First-principles data

Nb$_{5}$Te$_{4}$ (I4/m, No. 87), r2SCAN lattice parameters and atomic positions; r²SCAN + SOC; areal ballistic conductance for transport normal to the (001) plane 0.396 ×10¹⁵ S/m²; areal ballistic conductance for transport normal to the (100) plane 0.263 ×10¹⁵ S/m²; areal ballistic conductance for transport normal to the (110) plane 0.264 ×10¹⁵ S/m²; areal ballistic conductance for transport normal to the (101) plane 0.381 ×10¹⁵ S/m²; areal ballistic conductance for transport normal to the (111) plane 0.370 ×10¹⁵ S/m²
wurtzite AlN alloyed with Mg and Ta at 25% and 12.5% of the cation sites, respectively, fully relaxed, single Al$_{30}$Mg$_{12}$Ta$_{6}$N$_{48}$ SQS; r²SCAN; clamped static relative permittivity perpendicular to the c axis 8.89; c-axis static dielectric constant, strain-clamped 11.18
bare α-Al2O3(0001), Si atom (in C3H9Si; bonded to 3 C, and to O of the surface) of the adsorbed product of the step SiMe3Cl → SiMe3* + Cl*, coverage 0.73 per nm²; r²SCAN on r²SCAN+rVV10 geometries (remark: the product may have lower forms); Bader effective charge of silicon in the ground state 2.88 e; Si Bader charge (core-hole state, incl. hole charge) 2.11 e; core-hole-induced increase in the adsorbate's Bader electron count (overestimates CT) 0.25
gaseous [(AlF3)2]⁻, doublet, rearranged, anion of: aluminium trifluoride dimer; ωB97X-D3(BJ); ZPE correction 0.425 eV; ω$_{min}$ (harmonic) 9 cm-1; highest harmonic vibrational frequency 843 cm-1
amorphous Al2O3 on amorphous SiO2, O atom (bonded to 1 Si at 1.65 Å and 2 Al at 1.89 to 1.93 Å; 0.8 Å into the amorphous SiO2 from the interface) in a stack; r²SCAN ΔSCF on HSE06 geometries (remark: atoms' shifts narrowly missed their lab check; one small model of the interface; includes this model's interface dipole); oxygen 1s binding energy minus its average over the interior of the amorphous Al$_{2}$O$_{3}$ layer 0.39 eV
interstitial H near the interface of amorphous HfO2 on amorphous In2O3, 2.1 Å into the amorphous In2O3 from interface 2, bonded to 1 O at charge +1, bonded to 1 In at charge -1; r²SCAN (remark: one site in one model; one charge is only metastable; includes a wider rearrangement of the stack; not converged with the cell's size; its depth differs with its charge; the same calculation in HSE06 missed its lab check); ε(+1/-1) − E$_{VBM}$, a-In$_{2}$O$_{3}$ 2.91 eV
MoSi$_{2}$(10$\bar{1}$1) surface reaction SiCl$_{2}$I$_{2}$* → SiClI$_{2}$* + Cl* (hexagonal crystal structure, Si-terminated slab); rev-vdW-DF2 (remark: this method missed its lab check; an earlier saddle may be higher); reaction barrier measured from the adsorbed reactant 0.37 eV; E$_{TS}$ − E(gas-phase reactant) -0.28 eV
alpha-quartz SiO2 (P3221), Al on Si's site next to As on Si's site, charge -1, spin 1/2, about C1 symmetry, nucleus: O with 1 Si at 1.61 Å and 1 As at 1.85 Å, 1.85 Å from the atom with the most spin; HSE (remark: this charge is never the stable one); net p-electron spin within the atom's projector augmented-wave sphere 0.178 electrons
reaction Ru(EtCp)(dmpd)* → Ru(EtCp)* + dmpd* on Ru(10-11), dmpd: 2,4-dimethylpentadienyl; RPBE//rev-vdW-DF2 (remark: the path may rise further; only an estimate, as no saddle converged); E$_{TS}$ − E(gas-phase reactant) 1.29 eV
zinc-blende Ge$_{0.5}$Si$_{0.5}$, Gd replacing Si ($\mathrm{Gd_{Si}}$); DD-RSH-CAM; minimum Gd–Ge interatomic distance in charge state +1 2.73 Å; Gd off-site displacement, q = +1 1.12 Å; minimum Gd–Ge interatomic distance in charge state 0 2.74 Å; Gd off-site displacement, q = 0 1.10 Å; minimum Gd–Ge interatomic distance in charge state -1 2.77 Å; Gd off-site displacement, q = -1 1.11 Å
wurtzite AlN (0001) slab model (space group P63mc, 2 cation layers, no substrate), 2×2 cell, with 1 × (N³⁻ added on the positive face and N³⁻ taken off on the negative face) per 33 Å² cell, faces named by its polarization as cut; r²SCAN+rVV10 (remark: not checked against measurements; the film left that phase as it relaxed, and what it became depends on the search; the phase may yet survive in DFT); surface excess stress per side of the slab, parallel to the 6.20 Å cell axis (negative if compressive) -0.06 N/m; excess in-plane normal force per unit width per face perpendicular to the 6.20 Å cell edge (positive in tension) -0.13 N/m; unsigned excess shear stress τ per film face along the cell's 6.20 Å side 0.00 N/m
wurtzite GaN with Zn on 18.8% of the cation sites and compensating vacancies on 6.25% of the N sites, stress-free, one Ga$_{39}$Zn$_{9}$N$_{45}$ SQS, most favourable unconstrained ferroelectric reversal path identified in a cell of 48 f.u.; HSE06 on r²SCAN+rVV10 geometries (remark: not checked against measurements); polarisation switching barrier 86.7 meV per formula unit
the reaction AlH3* → AlH2* + H* on Ni(111); harmonic transition-state theory on r²SCAN+rVV10//rev-vdW-DF2 (remark: the same calculation in rev-vdW-DF2 missed its lab check on barriers; a reactant or product has no intact minimum; further bonds break past the saddle); log10 of the rate constant of the forward reaction in s⁻¹ at 200 °C 12.9; log10 of the rate constant of the forward reaction in s⁻¹ at 300 °C 13.0; log10 of the rate constant of the forward reaction in s⁻¹ at 400 °C 13.0; base-10 logarithm of the reactive sticking coefficient at 300 °C 0.0
a bilayer of α-In2Se3 (fourfold side up) on α-In2Se3 (fourfold side down) in AbBcA AbCcA stacking, sites lettered from the bottom, anions in capitals; optB86b-vdW (remark: not checked against measurements; sensitive to the choice of valence shells); energy relative to AbBcA BcAaB stacking 120.31 meV per unit cell; interlayer spacing d (between the facing atomic planes) 3.772 Å
fcc Rh(111)/HfN(001)/fcc Rh(111) junction with 4 atomic layers of rock-salt HfN, stack listed bottom to top, 5:3:5 surface unit cells, maximum strain 1.9%, twist between close-packed rows of successive crystals 14° then 14°, leads twinned; r²SCAN (remark: an idealized interface); net sheet charge density of the lower Rh (Bader partitioning) -5.7 e/nm²; areal Bader charge density of the HfN 11.4 e/nm²; Bader charge per area on the upper Rh (positive = electron loss) -5.7 e/nm²
HCOO on Mo(110); rev-vdW-DF2; net QTAIM charge on the adsorbate -1.27 e; adsorption-induced work function change at a coverage of one adsorbate per 1.12 nm² -0.16 eV; wavenumber of the stiffest harmonic adsorbate mode 3016 cm-1